First-principles data

formula & space group & system & method & remark & result \\
\hline
RhCu3Al6 & P3m1 & - & HSE06 & doubtful: it includes the strain energy of another functional's geometry & formation energy -0.47 eV/atom \\
γ-TiAl & P4/mmm & Ge substituting for Al, 1 in 16 & LDA & - & density of states within about 0.4 eV of the Fermi level 0.865 states/eV per atom \\
FePtPd2Ni4 & Pmmm & - & TM & - & density of states within about 0.4 eV of the Fermi level 1.071 states/eV per atom; spin polarisation near the Fermi level -49.47 %; largest spin moment on one atom 3.042 μB \\
scheelite-type BaWO$_{4}$ & I4$_{1}$/a, #88 & Er-on-W substitution (ErW), 1 out of 4 & HSE06 & - & theoretical gap between filled and empty levels 2.065 eV; net spin moment of the cell 6 μB; largest spin moment on one atom 3.052 μB \\
TaMoWAl & I4/mmm, #139 & - & optB88-vdW & - & volume 16.4 Å³/atom \\
CsTlO2 & C2/m & - & SevenNet-0 (machine-learned potential) & - & volume 19.1 Å³/atom \\
Pt$_{2}$Pd$_{5}$ & C2/m, #12 & - & EAM (force field) & - & lowest optical phonon at the zone centre (negative if imaginary) 90.05 cm⁻¹ \\
IrPt$_{7}$ & Fm-3m, #225 & neutral Pt-on-Ir antisite defect (PtIr), 32-atom simulation cell, Ir-rich chemical potentials & SevenNet-l3i5 (machine-learned potential) & - & formation energy -0.46 eV \\
Ba$_{3}$Zn$_{2}$P$_{4}$ & C2/m, #12 & Ag-on-Zn substitution (AgZn), 1 out of 8 & HSE06 & - & theoretical gap between filled and empty levels 0.000 eV \\
RhCoZnAl & F-43m, #216 & - & SevenNet-l3i5 (machine-learned potential) & - & shear modulus (Hill average) 55.39 GPa; Young's modulus (Hill average) 152.1 GPa; elastic constant C11 246.6 GPa; elastic constant C12 175.2 GPa; elastic constant C44 74.34 GPa; Poisson's ratio (Hill average) 0.373 \\
BaZn$_{2}$Al & R3m, #160 & (11-20) surface, t$_{film}$ = 8.7 Å & sX-LDA & doubtful: it includes the strain energy of another functional's geometry & surface energy 0.66 J/m2 \\
L12 VPd$_{3}$ & - & (1 1 1) surface, t$_{film}$ = 8.9 Å & LDA & doubtful & work function 5.17 eV \\